Computed values

TS3 structure on the In–O cleavage pathway of In(OH)2(H2O)-OIn(OH)2(H2O) (a molecular model of In2O3) reacting with H3PO4 in water, 3 further explicit waters, etchant at 1 mol/L, a path on which the metal first binds the new group; at this point: In-O breaks | ωB97M-V/SMD//B3LYP-D4 | WBI(In–O_leaving) 0.06 | charge of the central In in Knizia's intrinsic atomic orbital scheme 1.59 e | IAO-derived partial atomic charge on the O being displaced -0.90 e
TS1 structure on the aqueous-phase pathway for In–O scission of In(OH)2(H2O)-OIn(OH)2(H2O) (a molecular model of In2O3) by the H2PO4⁻ anion, 3 further explicit waters, etchant at 1 mol/L, a path on which the metal first binds the new group; at this point: In-O forms and H transfer | ωB97M-V/SMD//B3LYP-D4 | WBI(In–O_leaving) 0.38 | charge of the central In in Knizia's intrinsic atomic orbital scheme 1.55 e | IAO-derived partial atomic charge on the O being displaced -0.90 e | Wiberg index for the partially formed In-O bond 0.12